Calculated properties

When Mg solutes at the coherent Σ3 (112) twin, tilt axis [1-10], in bcc Mo (1.37 at/nm² of solute) is calculated with RPBE (remark: the same calculation in r2SCAN missed its lab check; the solute's site lies off the boundary plane), the lowest segregation energy E_seg,min with respect to the most stable solute site in bulk Mo (negative if bound) is 0.00 eV.